1. Hg1 Li1 P1 (F-43m, no. 216): PBE+D3(BJ) lowest optical phonon frequency at Γ (imaginary shown as negative) 167.8 cm⁻¹
2. CrB-type YbSi: PET-OMat-S (machine-learned potential) lowest optical phonon frequency at Γ (imaginary shown as negative) 101.5 cm⁻¹
3. Ba2 Pb1 Sb2 (Cmc2$_{1}$, no. 36): PET-OMat-S (machine-learned potential) lowest optical phonon frequency at Γ (imaginary shown as negative) 34.70 cm⁻¹
4. Si3 Sn5 (R3m, no. 160): GFN1-xTB (tight binding) lowest optical phonon frequency at Γ (imaginary shown as negative) 10.19 cm⁻¹
5. α-cristobalite GeO$_{2}$ (P4$_{1}$2$_{1}$2, no. 92), (001) biaxial strain, ε = +2.4%: PET-OMat-S (machine-learned potential) lowest optical phonon frequency at Γ (imaginary shown as negative) 52.39 cm⁻¹
6. Al2 Ge1 O4 (Fd-3m, no. 227): DFT (PBEsol) lowest optical phonon frequency at Γ (imaginary shown as negative) 147.4 cm⁻¹
7. Fe1 S1 Se1 (Pmn2$_{1}$, no. 31), (100) biaxial strain, ε = +2.4%: PET-OMAD-S (machine-learned potential) lowest optical phonon frequency at Γ (imaginary shown as negative) 157.2 cm⁻¹
8. MoSi2-type OsAl$_{2}$, (001) biaxial strain, ε = -1.6%: DFT (PBEsol) lowest optical phonon frequency at Γ (imaginary shown as negative) 258.9 cm⁻¹
9. C1 O6 Sn2 (C222, no. 21): MACE-MPA-0 (machine-learned potential) (remark: doubtful: it relaxed to a cell whose proportions differ from the given one's by over 8%) lowest optical phonon frequency at Γ (imaginary shown as negative) -136.9 cm⁻¹
10. WO3 (Pm-3m), +0.75% biaxial strain in the (001) plane: DFT (PBEsol) lowest optical phonon frequency at Γ (imaginary shown as negative) -312.6 cm⁻¹
11. Si1 Sn1 (Fm-3m, no. 225), (001) biaxial strain, ε = -0.75%: MACE-MPA-0 (machine-learned potential) lowest optical phonon frequency at Γ (imaginary shown as negative) 164.8 cm⁻¹
12. Cd1 Pb1 Te2 (P3m1, no. 156): DFT (PBEsol) lowest optical phonon frequency at Γ (imaginary shown as negative) 10.59 cm⁻¹
13. InSbNAs (P3m1): PET-OMat-S (machine-learned potential) lowest optical phonon frequency at Γ (imaginary shown as negative) 57.63 cm⁻¹
14. Mo1 O6 W1 (P4mm, no. 99): PW91 lowest optical phonon frequency at Γ (imaginary shown as negative) -154.9 cm⁻¹
15. CdZn3S4 (Amm2): DFT (PBEsol) lowest optical phonon frequency at Γ (imaginary shown as negative) 20.47 cm⁻¹
16. Al1 Cu1 Ni1 Ti1 (P4mm, no. 99): PET-OMat-S (machine-learned potential) lowest optical phonon frequency at Γ (imaginary shown as negative) 144.8 cm⁻¹
17. Ga4 S2 Se1 Te1 (P3m1, no. 156), under biaxial strain of -3% in the (0001) plane, other dimensions fixed: PBE+D3(BJ) lowest optical phonon frequency at Γ (imaginary shown as negative) 23.92 cm⁻¹
18. Cl12 Cs4 Hf1 Pb1 (R-3m, no. 166): PET-OMat-S (machine-learned potential) lowest optical phonon frequency at Γ (imaginary shown as negative) 18.77 cm⁻¹
19. P4 Sn3 (P6$_{3}$/m, no. 176): PET-MAD-S 1.6 (machine-learned potential) lowest optical phonon frequency at Γ (imaginary shown as negative) -90.98 cm⁻¹
20. rutile IrO$_{2}$: r2SCAN meta-GGA lowest optical phonon frequency at Γ (imaginary shown as negative) 179.3 cm⁻¹
21. TaRePb2Si2 (C2/m): SevenNet-l3i5 (machine-learned potential) lowest optical phonon frequency at Γ (imaginary shown as negative) -93.61 cm⁻¹
22. CrMnBi2 (Pnnm): SevenNet-l3i5 (machine-learned potential) lowest optical phonon frequency at Γ (imaginary shown as negative) 40.09 cm⁻¹
23. Al2 Au2 Th1 (P4/nmm, no. 129), (110) biaxial strain, ε = -0.75%: PET-OMat-S (machine-learned potential) lowest optical phonon frequency at Γ (imaginary shown as negative) 54.54 cm⁻¹
24. Cl3 Sb1 Sr3 (Pm-3m, no. 221): DFT (PBEsol) lowest optical phonon frequency at Γ (imaginary shown as negative) 44.63 cm⁻¹, direction-averaged optical dielectric constant 4.528, zero-frequency electronic refractive index (directional average) 2.128, Δn (n$_{e}$ − n$_{o}$) 0.000